## MnRhCl₆ (manganese rhodium chloride) in C2, free-standing 2D crystal, 2 ML
DFT-r2SCAN results
ionization potential: 6.83 eV

## SrSnS₂ (strontium tin sulfide) in P2₁/m, (100) facet, film thickness 8.4 Å
DFT-PBEsol results
ionization potential: 4.47 eV

## PbCdZn2Se4 in I-4, (100) surface, 9.2 Å film
HISS results
ionization potential: 6.37 eV

## Sn₂BiSbTe₅ in Cm, (010) facet, film thickness 9.3 Å
rSCAN results
ionization potential: 4.62 eV

## KAuCdS₂ (potassium gold cadmium sulfide) in P2/c, (010) facet, film thickness 21.4 Å
HISS results
ionization potential: 5.74 eV

## YSeO3F in P21/m, (010) surface, 3.5 Å film
HISS results
ionization potential: 7.67 eV

## Na₂Li₂PbSb₂ (sodium lithium lead antimonide), (101̄1)-oriented film, thickness: approx. 8 Å, indexing: ordered cell
WC results
ionization potential: 3.51 eV

## InGaSSe in Pmn2₁, (100) facet, film thickness 9.7 Å
DFT (LDA) results
ionization potential: 5.82 eV